Ba2HfReO6 in P4/mmm, no. 123
functional: GGA-PBE
mean density of states in a window of roughly ±0.2 eV centred on E_F: 0.269 states/eV per atom

WC-type WN, biaxially strained by -1.2% in the (0001) plane
functional: GGA-PBE
perpendicular strain ε_⊥ along the (0001) normal: 1.029 %

FeI2, sheet
functional: HSE06
highest spin moment of any atom: 3.585 Bohr magnetons

CuScCl2Br2 in Cm, no. 8
functional: PBE+D3(BJ)
volume: 24.6 Å^3/atom

Pt2Si in I4/mmm, at 10 GPa
functional: GGA-PBE
ρλ figure of merit for basal-plane transport: 17.21 10⁻¹⁶ Ω m²
bulk resistivity × MFP, c direction: 6.161 10⁻¹⁶ Ω m²

CaCNP in R3m, no. 160
functional: MACE-MPA-0 (machine-learned potential)
G_Hill: 6.72 GPa
Hill-averaged Young's modulus: 19.14 GPa
elastic stiffness c11: 50.92 GPa
elastic stiffness c12: 25.80 GPa
elastic stiffness c13: 39.42 GPa
elastic stiffness c33: 99.85 GPa

SnC in R-3m, no. 166
functional: PET-OMAD-S (machine-learned potential)
remark: without LO-TO splitting
highest Γ-point phonon frequency: 842 cm⁻¹

SnReS4 in P-6m2, -3% uniaxial strain along [1-100]
functional: PBE+D3(BJ)
calculated E_gap: 0.00 eV

AgInPBr in I212121, no. 24, at 2 GPa
functional: GGA-PBEsol
a: 5.944 Å
unit-cell edge length b: 6.245 Å
lattice parameter c: 11.32 Å
theoretical density: 5.274 g/cm³
mean nearest-neighbor separation: 2.494 Å
shortest P–neighbor distance in the first coordination shell: 2.381 Å

MnFePtNi in Pmmm, no. 47, biaxially strained by -1.5% in the (010) plane
functional: GGA-PBEsol
remark: not the ground state
a: 3.566 Å
unit-cell edge length b: 3.685 Å
lattice parameter c: 3.621 Å
theoretical density: 12.72 g/cm³
mean nearest-neighbor separation: 2.541 Å
shortest Pt–neighbor distance in the first coordination shell: 2.541 Å

Pb2Ge5Si5 in P3m1, -1.6% biaxial strain in the (0001) plane
functional: r²SCAN
mean density of states in a window of roughly ±0.4 eV centred on E_F: 0.107 states/eV per atom
E_strain: 6.024 meV atom⁻¹
mean in-plane stress σ_∥ (positive = tensile): -2.390 GPa

Tl3NbSe4 in I-43m, no. 217, biaxially strained by +2% in the (110) plane
functional: SevenNet-0 (machine-learned potential)
volume: 32.7 Å^3/atom

CsAlSiO4 in P63, no. 173
functional: GGA-PBE
calculated direct gap E_g,dir: 4.850 eV

HfZrNi2Si4 in Pm, -3% biaxial strain in the (001) plane
functional: PET-OMat-S (machine-learned potential)
volume: 14.1 Å^3/atom

fcc Ni
functional: GGA-PBEsol
mean density of states in a window of roughly ±0.2 eV centred on E_F: 1.636 states/eV per atom
Fermi velocity averaged over the Fermi surface: 2.902 10⁵ m/s
spin polarization P close to the Fermi level: -79.11 %
G_Hill: 107.8 GPa
Hill-averaged Young's modulus: 279.5 GPa
elastic stiffness c11: 316.9 GPa
experiment: shear modulus = 76 GPa (fcc), Young's modulus = 210 GPa (298 K), C11 = 246.5 GPa (single crystal, 293 K, adiabatic)

Ni3V2Sb4 in P63/mmc
functional: GGA-PBE
formation energy: -0.15 eV atom⁻¹

Ge2TeSe in Pmc21, no. 26, uniaxial strain ∥ [100]: -3.6%
functional: B3PW91
calculated E_gap: 1.22 eV

HfZrVO6 in P3m1
functional: BLYP
remark: doubtful: it includes the strain energy of another functional's geometry
formation energy: -3.06 eV atom⁻¹

CrTaO4 in Cmmm, no. 65, biaxially strained by -1% in the (001) plane
functional: GGA-PBE
volume: 10.9 Å^3/atom

InGaNSb in R3m, no. 160, biaxially strained by +2.4% in the (0001) plane, cell otherwise fixed
functional: GGA-PBEsol
remark: doubtful
Fermi velocity averaged over the Fermi surface: 3.961 10⁵ m/s
E_strain: 11.30 meV atom⁻¹

WMoO6 in Pmm2, no. 25
functional: PET-OMat-S (machine-learned potential)
volume: 14.3 Å^3/atom

Sb2Te3 in R-3m, no. 166
functional: r2SCAN+D4
calculated E_gap: 0.33 eV
experiment: band gap = 0.3 eV (rhombohedral)

VSe2, freestanding sheet
functional: r²SCAN
mean density of states in a window of roughly ±0.2 eV centred on E_F: 0.432 states/eV per atom
spin polarization P close to the Fermi level: 82.17 %
highest spin moment of any atom: 1.296 Bohr magnetons

CrPCl, freestanding sheet, +3% in-plane uniaxial strain perpendicular to the shortest lattice vector
functional: HSEsol
highest spin moment of any atom: 2.890 Bohr magnetons

bcc Au
functional: r2SCAN+rVV10
remark: doubtful
mean density of states in a window of roughly ±0.2 eV centred on E_F: 0.271 states/eV per atom

ZnPb2SnO5 in P3m1, no. 156
functional: revTPSS
remark: doubtful: it includes the strain energy of another functional's geometry
formation energy: -1.13 eV atom⁻¹

NiCu in Pm-3m, no. 221
functional: MEAM (force field)
volume: 11.3 Å^3/atom

NdOF in R-3m, on the lattice of GdOF
functional: GGA-PBEsol
magnetic moment: 1.00 Bohr magnetons per atom

VHfS2Se2 in P-3m1
functional: PBE+D3(BJ)
theoretical density: 6.244 g/cm³
mean nearest-neighbor separation: 2.518 Å
a: 3.486 Å
lattice parameter c: 11.41 Å
average distance from the Hf site to its 6 nearest neighbors: 2.627 Å

Al3P2As in P3m1, no. 156, biaxially strained by -3.6% in the (0001) plane
functional: GFN1-xTB (tight binding)
E_strain: 28.26 meV atom⁻¹
mean in-plane stress σ_∥ (positive = tensile): -6.217 GPa

GeSi2 in P3m1, -2% uniaxial strain along [0001]
functional: Tersoff (force field)
E_strain: 4.374 meV atom⁻¹
longitudinal stress in uniaxial tension (+) or compression (−): -3.359 GPa

PtNiSi in F-43m
functional: GGA-PBEsol
lowest ω_opt(Γ) (< 0 if imaginary): 189.3 cm⁻¹